Al4PtRu3 in Pmmm | DFT-PBEsol | atomic volume: 13.3 Å³/atom
ordered Hf0.5Zr0.5S0.5Te0.5Se in Pm, -2.25% equibiaxial strain in (100) | r2SCAN+rVV10 | density of states within about 0.2 eV of the Fermi energy: 0.102 states/eV per atom
Mn4Pd5 in I4/mmm | PET-OMat-S (machine-learned potential) (remark: not the ground state) | atomic volume: 15.1 Å³/atom
Nb10Ta in C2/m | DFT-PBEsol | atomic volume: 17.5 Å³/atom
Al4Ni2CoZr in P4/mmm, in the TiCoNi2Al4 lattice | DFT (LDA) | density of states within about 0.2 eV of the Fermi energy: 0.494 states/eV per atom
NiHfSr2O6 in P4/mmm | MS0 (remark: doubtful: it includes the strain energy of another functional's geometry) | formation energy per atom: -2.68 eV/atom
ordered Y3RhAl2.5Ga0.5Ge2 in Amm2 | r2SCAN+D3(BJ) | formation energy per atom: -0.98 eV/atom
Mo7Nb3 in C2/m | PET-MAD-S 1.6 (machine-learned potential) | lowest optical phonon frequency at Γ (imaginary shown as negative): 131.2 cm⁻¹
Sr2CoCuP2 in P-6m2 | PET-OMat-S (machine-learned potential) (remark: without LO-TO splitting) | highest Γ-point phonon frequency: 298 cm⁻¹
Au3Pt3Mn2 in Pmmm | HISS | atomic volume: 16.1 Å³/atom
Pd2Ge in P6_3/mmc | DFT (LDA) | density of states within about 0.2 eV of the Fermi energy: 0.549 states/eV per atom
Pd2TiZr2Si3 in Cmc2_1, in the Zr2TiCo2Si3 lattice | DFT (r2SCAN) | density of states within about 0.4 eV of the Fermi energy: 0.418 states/eV per atom
Y3ZnGa2 in I4/mmm, -3% biaxial strain in the (001) plane | DFT (r2SCAN) | density of states within about 0.4 eV of the Fermi energy: 0.527 states/eV per atom | total energy per atom referenced to zero strain: 11.78 meV per atom | mean in-plane stress (negative in compression): -2.465 GPa
MAX-phase GaTa2C | DFT (r2SCAN) | formation energy per atom: -0.59 eV/atom
NiIrMnTa in Pmmm | HSE03 | magnetic moment per atom: 0.71 μB/atom
Y3CuSe6 in P-1, +2% uniaxial strain along [001] | DFT-PBEsol | atomic volume: 24.2 Å³/atom